1. transition state 3 in the aqueous-phase Al–P scission of the AlP model cluster Al(OH)₂(H₂O)-PH₂ by HBr, 3 further explicit waters, etchant at 1 mol/L, its parts already together, a path on which the metal first binds the new group; at this point: Al-P breaks: B3LYP-D4/C-PCM r(Al–P_leaving) 3.016 Å, modulus of the imaginary frequency ω_i 83 1/cm